Calculated properties

indium phosphide (InP), nearest-neighbor H(i)–V(In) pair, charge state -2, C_3v symmetry / HSE06 at r2SCAN's lattice / bond length H-P (at the defect, 64-site cell, one k-point) 1.417 Å